## amorphous SiO₂ surface with an OH density of 4.1 nm⁻², reaction O-H* + Hf(NMe2)4 → O-Hf(NMe2)3* + HNMe2 (Hf(NMe2)4 = tetrakis(dimethylamido)hafnium) at a full inhibitor layer of pivalic acid (bound by tBuCOOH + OH* → C5H9O2* + H2O; 2.8 per nm²), 1.45 nm² cell
optB88-vdW//r²SCAN+rVV10 results
remark: not checked against measurements; one patch of a glass that a learned potential made; the slab has a lower form
ΔEr for forming the adsorbed products from the non-interacting reactants: -0.89 eV
reaction energy from the separated reactants to the separated products: -1.49 eV

## a-In–Ga–Zn–O with cation ratio In:Ga:Zn = 2:1:1, O atom (bonded to 3 In and 1 Ga; 3.07 Å from the defect) at interstitial H (charge -1; as a hydroxyl; nearest metals In at 2.7 Å, In at 2.8 Å, In at 2.9 Å, Ga at 2.9 Å and Ga at 2.9 Å)
LAK on r²SCAN geometries results
remark: such values missed their lab check; a learned potential made the glass; metals trap two of the electrons, and in HSE06 such forms are almost never as stable as charge +1; includes a lasting rearrangement of the glass
nuclear quadrupole coupling constant C_Q of ¹⁷O: -1.81 MHz